First-principles data

At the DFT-HSE06 level, a vacancy–Ti defect pair (Va_O–Ti_Mg) in rock-salt magnesium oxide (most favourable atomic arrangement for each defect charge) (remark: not checked against measurements) shows a relaxation volume of the defect with charge -1, electron chemical potential at the VBM of 8.3 Å^3 and a relaxation volume for q = -1, EF at the CBM of -2.1 Å^3.
According to DFT-HSE06, P on Si's site next to vanadium (V, which isn't a vacancy) on Si's site in 4H-SiC (P63mc) (in its lowest form at each charge) (remark: not checked against measurements) has a relaxation volume of the defect with charge +1, electron chemical potential at the VBM of 1.0 Å^3, a relaxation volume for q = +1, EF at the CBM of 1.4 Å^3, a dΔE_f/dε for (001) in-plane biaxial strain (positive in tension), q = +1, εF = 0 at the VBM of -94 meV/%, a minimum ∂E_form/∂ε over orientations, uniaxial tension along [100] with lateral relaxation, charge state +1, Fermi level at Ev of -61 meV/% and a maximum strain derivative of the defect formation energy over orientations, uniaxial tension along [100], charge state +1, Fermi level at the VBM of -24 meV/%.
According to DD-r2SCAN, Al on Y's site next to N on O's site in cubic Y2O3 (Ia-3) (in its lowest form at each charge) (remark: not checked against measurements) has a relaxation volume of the defect with charge +2, electron chemical potential at the VBM of -4.2 Å^3 and a relaxation volume for q = +2, EF at the CBM of 5.1 Å^3.
At the DFT-r2SCAN level, N on O's site next to Y on Zr's site in monoclinic ZrO2 (P21/c) (in its lowest form at each charge) (remark: not checked against measurements) shows a relaxation volume of the defect with charge +3, electron chemical potential at the VBM of 13.4 Å^3 and a relaxation volume for q = +3, EF at the CBM of 13.7 Å^3.
According to DD-r2SCAN, a Sr–C defect pair (Sr_Hf–C_O) in m-hafnium oxide (most favourable atomic arrangement for each defect charge) (remark: not checked against measurements) has a relaxation volume of the defect with charge -2, electron chemical potential at the VBM of 17.6 Å^3, a relaxation volume for q = -2, EF at the CBM of 15.1 Å^3, a dΔE_f/dε for (001) in-plane biaxial strain (positive in tension), q = -2, εF = 0 at the VBM of -342 meV/% and a dE^f/dε under [100] uniaxial tension, charge state -2, EF = EV of -97 meV/%.
According to DFT-PBEsol, a vacancy–Ga defect pair (Va_Ni–Ga_Ni) in nickel (Fm3̄m) (in the lowest-energy configuration along its migration path) (remark: the same calculation in RPBE missed its lab check) has a relaxation volume of -1.5 Å^3.
At the DFT-HSE06 level, a N–N defect pair (N_O–N_O) in cuprite cuprous oxide (most favourable atomic arrangement for each defect charge) (remark: not checked against measurements) shows a relaxation volume of the defect with charge -1, electron chemical potential at the VBM of -4.2 Å^3 and a relaxation volume for q = -1, EF at the CBM of -8.0 Å^3.
According to DD-r2SCAN, Zn on Si's site next to interstitial F in diamond cubic Si (Fd-3m) (in its lowest form at each charge) has a relaxation volume of the defect with charge -1, electron chemical potential at the VBM of 14.8 Å^3, a relaxation volume for q = -1, EF at the CBM of 17.6 Å^3, a minimum dE_f/dε over defect orientations for biaxial tensile strain in the (001) plane, q = -1, EF at the VBM of -120 meV/%, an upper bound over defect orientations of the formation energy change per unit tensile biaxial strain in the (001) plane, charge -1, Fermi level at VBM of -112 meV/%, a minimum ∂E_form/∂ε over orientations, uniaxial tension along [110] with lateral relaxation, charge state -1, Fermi level at Ev of -93 meV/% and a maximum strain derivative of the defect formation energy over orientations, uniaxial tension along [110], charge state -1, Fermi level at the VBM of -20 meV/%.
At the DFT-HSE06 level, F incorporated on the Te sublattice (F_Te) in cubic cadmium telluride (most favourable atomic arrangement for each defect charge) (remark: not checked against measurements) shows a relaxation volume of the defect with charge -1, electron chemical potential at the VBM of -33.5 Å^3, a relaxation volume for q = -1, EF at the CBM of -47.3 Å^3, a minimum dE_f/dε over defect orientations for biaxial tensile strain in the (001) plane, q = -1, EF at the VBM of 26 meV/%, an upper bound over defect orientations of the formation energy change per unit tensile biaxial strain in the (001) plane, charge -1, Fermi level at VBM of 123 meV/%, a minimum ∂E_form/∂ε over orientations, uniaxial tension along [110] with lateral relaxation, charge state -1, Fermi level at Ev of 13 meV/% and a maximum strain derivative of the defect formation energy over orientations, uniaxial tension along [110], charge state -1, Fermi level at the VBM of 69 meV/%.
At the DFT-HSE06 level, a Si–Ca defect pair (Si_Al–Ca_Al) in w-aluminum nitride (most favourable atomic arrangement for each defect charge) (remark: the spin is unsure; the pair may not be bound; not checked against measurements) shows a relaxation volume of the defect with charge +2, electron chemical potential at the VBM of 9.1 Å^3, a relaxation volume for q = +2, EF at the CBM of 23.1 Å^3, a dΔE_f/dε for (001) in-plane biaxial strain (positive in tension), q = +2, εF = 0 at the VBM of -10 meV/%, a minimum ∂E_form/∂ε over orientations, uniaxial tension along [100] with lateral relaxation, charge state +2, Fermi level at Ev of -27 meV/% and a maximum strain derivative of the defect formation energy over orientations, uniaxial tension along [100], charge state +2, Fermi level at the VBM of 10 meV/%.
According to DD-r2SCAN, a Li–Fe defect pair (Liᵢ–Fe_Ga) in beta-gallium oxide (C2/m) (most favourable atomic arrangement for each defect charge) (remark: not checked against measurements) has a relaxation volume of the defect with charge +1, electron chemical potential at the VBM of 7.6 Å^3 and a relaxation volume for q = +1, EF at the CBM of 14.8 Å^3.
At the r2SCAN (VASP) level, S solute atom at an Al lattice site, coherent TB on (111), in aluminum (Fm3̄m) shows a V_rel (far from the fault) of 6.0 Å^3.
At the DFT-HSE06 level, P on Si's site next to a vacancy of Hf in HfSiO4 (I41/amd) (in its lowest form at each charge) (remark: not checked against measurements) shows a relaxation volume of the defect with charge -1, electron chemical potential at the VBM of 4.6 Å^3, a relaxation volume for q = -1, EF at the CBM of 0.6 Å^3, a dΔE_f/dε for (001) in-plane biaxial strain (positive in tension), q = -1, εF = 0 at the VBM of -80 meV/%, a minimum ∂E_form/∂ε over orientations, uniaxial tension along [100] with lateral relaxation, charge state -1, Fermi level at Ev of -101 meV/% and a maximum strain derivative of the defect formation energy over orientations, uniaxial tension along [100], charge state -1, Fermi level at the VBM of 25 meV/%.
At the DFT-r2SCAN level, one Cl atom captured by the Ta monovacancy in tantalum nitride (P6̄m2) (Cl coordinated by 6 N and 7 Ta) (remark: rough, from a coarse k-mesh) shows a relaxation volume of 4.2 Å^3.
At the DFT-HSE06 level, Cl at an interstitial site (Clᵢ) in gallium antimonide-I (in the lowest-energy configuration along its migration path) (remark: a rival form or path lies close; not checked against measurements) shows a relaxation volume of the defect with charge -1, electron chemical potential at the VBM of 23.2 Å^3 and a relaxation volume for q = -1, EF at the CBM of -1.3 Å^3.
At the DD-r2SCAN level, C on Al's site next to Cl on O's site in alpha-Al2O3 (R-3c) (in its lowest form at each charge) (remark: not checked against measurements) shows a relaxation volume of the defect with charge +1, electron chemical potential at the VBM of 10.3 Å^3 and a relaxation volume for q = +1, EF at the CBM of 18.4 Å^3.